DFT results

Formula, Space group, Functional, Modulus of rigidity (G) [GPa], E [GPa]
Pr2CF2, P-3m1, r²SCAN+rVV10, 60, 154
Mg2Ag6In, P42/mnm, r²SCAN, 24, 66